Computed values

N12 predicts that Mg2CdZnO4 in R-3m has a G_Hill of 79.15 GPa, a Young's modulus (Voigt–Reuss–Hill average) of 204.4 GPa, an elastic stiffness coefficient c11 of 278.3 GPa, an elastic stiffness coefficient c12 of 105.6 GPa and an elastic stiffness coefficient c13 of 97.37 GPa.
SevenNet-0 (machine-learned potential) predicts that BaZn₂SiSn in I4mm, no. 107 has a G_Hill of 12.61 GPa, a Young's modulus (Voigt–Reuss–Hill average) of 34.58 GPa, an elastic stiffness coefficient c11 of 64.14 GPa, an elastic stiffness coefficient c12 of 27.89 GPa, an elastic stiffness coefficient c13 of 39.47 GPa and an elastic stiffness coefficient c33 of 62.44 GPa.